Computed values

orthorhombic HgLi$_{2}$SeI$_{2}$ [Cmc2$_{1}$, orthorhombic] by r2SCAN+rVV10 -> ΔH$_{f}$ -0.98 eV/atom
hexagonal MoNb$_{2}$In$_{3}$S$_{6}$ [P-62m, hexagonal] by rev-vdW-DF2 -> ΔH$_{f}$ -0.92 eV/atom
tetragonal Pt$_{2}$SrP$_{2}$ [I4/mmm, tetragonal] by DFT-r2SCAN -> ΔH$_{f}$ -0.80 eV/atom
hexagonal WH$_{2}$ [P6$_{3}$mc, hexagonal] by DFT-r2SCAN -> ΔH$_{f}$ 0.29 eV/atom
tetragonal SnBa$_{2}$KS$_{4}$Cl [I4/mcm, tetragonal] by r2SCAN+rVV10 -> ΔH$_{f}$ -1.82 eV/atom
tetragonal Be$_{3}$Ni$_{4}$ [P4/mmm, tetragonal] by DFT-r2SCAN -> ΔH$_{f}$ -0.26 eV/atom
hexagonal ScK$_{3}$Si$_{2}$O$_{7}$ [P6$_{3}$/mmc, hexagonal] by DFT-r2SCAN -> ΔH$_{f}$ -2.92 eV/atom
orthorhombic As$_{8}$O$_{13}$ [Pmn2$_{1}$, orthorhombic] by r2SCAN+D4 -> ΔH$_{f}$ -1.27 eV/atom
hexagonal ArZrCl$_{3}$ [P6$_{3}$/mmc, hexagonal], treated as non-magnetic by r2SCAN+rVV10 -> ΔH$_{f}$ -1.70 eV/atom
ZrHSe [R-3m] by DFT-r2SCAN -> ΔH$_{f}$ -1.12 eV/atom
monoclinic InKIBr$_{3}$ [Pm, monoclinic] by r2SCAN+rVV10 -> ΔH$_{f}$ -1.24 eV/atom
AuSnP [Cc] by DFT-r2SCAN -> ΔH$_{f}$ -0.18 eV/atom
monoclinic Pd$_{3}$Cs$_{4}$Se$_{2}$Br$_{6}$ [C2/m, monoclinic] by r2SCAN+rVV10 -> ΔH$_{f}$ -1.20 eV/atom
rhombohedral nickel fluorosilicate [R-3, rhombohedral] by r2SCAN+U -> ΔH$_{f}$ -3.01 eV/atom
H2OF3 [C2] by r2SCAN+rVV10 -> ΔH$_{f}$ -1.15 eV/atom
alpha-zirconium nitride chloride [Pmmn, orthorhombic] by r2SCAN+rVV10 -> ΔH$_{f}$ -2.13 eV/atom